Calculated properties

Task: estimate the r²SCAN result for the 121Sb Mössbauer spectrum of CuInSb2S5 (space group Cmc21).
Answer: mean isomer shift against InSb -6.34 mm/s

Task: estimate the r²SCAN result for 121Sb Mössbauer spectroscopy of CaCuSb (space group P-6m2).
Answer: mean isomer shift against InSb 2.09 mm/s

Q: What does r²SCAN give for the 121Sb Mössbauer spectrum of Ca2Sc4Sb3O2 (space group I4/mmm)?
A: The mean isomer shift against InSb is 1.92 mm/s.

Q: What does r²SCAN+rVV10 give for the 121Sb Mössbauer spectrum of SrPtSb2 (space group P21/m)?
A: The mean isomer shift against InSb is -0.29 mm/s.

Task: estimate the r²SCAN result for the 121Sb Mössbauer spectrum of La2MgIr4Sb3 (space group P-4m2).
Answer: mean isomer shift against InSb 2.69 mm/s

Task: estimate the r²SCAN+rVV10 result for 121Sb Mössbauer spectroscopy of Sb2O3 (space group C2/m).
Answer: mean isomer shift against InSb -2.94 mm/s

Q: What does r²SCAN give for 121Sb Mössbauer spectroscopy of CoNiSb4 (space group P2/m)?
A: The mean isomer shift against InSb is -0.53 mm/s.

Task: estimate the r²SCAN result for 121Sb Mössbauer spectroscopy of SrCu3Sb2 (space group C2/m).
Answer: mean isomer shift against InSb 1.00 mm/s

Task: estimate the r²SCAN result for the 121Sb Mössbauer spectrum of SrNi5Sb3 (space group Cmcm).
Answer: mean isomer shift against InSb 2.20 mm/s

Q: What does r²SCAN give for the 121Sb Mössbauer spectrum of Zr11Sb18 (space group I-42d)?
A: The mean isomer shift against InSb is -0.14 mm/s.

Task: estimate the r²SCAN result for 121Sb Mössbauer spectroscopy of Sc2NiPdSb2 (space group Pm).
Answer: mean isomer shift against InSb 2.28 mm/s

Q: What does r²SCAN+rVV10 give for 121Sb Mössbauer spectroscopy of PrPdSb2 (space group P4/nmm)?
A: The mean isomer shift against InSb is -0.09 mm/s.